At the LDA level, 1T-chromium ditelluride shows a near-Fermi-level density of states (DOS, window half-width ≈ 0.2 eV) of 0.534 states/eV per atom, a mean magnitude of the group velocity on the Fermi surface of 4.881 10⁵ m/s, a spin polarisation near the Fermi level of 53.05 % and a maximum local spin moment of 2.450 μB.